Calculated properties

## θ-CuAl2(101), Al/Cu-terminated, covered by an atomic F adlayer, 1.41 nm² cell
r2SCAN+rVV10//rev-vdW-DF2 results
remark: not checked against measurements; the surface itself rearranges; at best metastable in rev-vdW-DF2; lies above a mixture of thinner and denser layers in rev-vdW-DF2
adsorbate formation energy averaged over the layer, 8.5 nm⁻², with the chemical potential set by F2(g): -4.44 eV